Formula & Symmetry & Method & C11 [GPa] & C12 [GPa] & C13 [GPa] & C33 [GPa] & C44 [GPa] & C66 [GPa] \\
\hline
Sc$_2$PtZn & P4/mmm, tetragonal & DFT-r2SCAN & 191 & 59.5 & 95.3 & 160 & 73.0 & 32.2 \\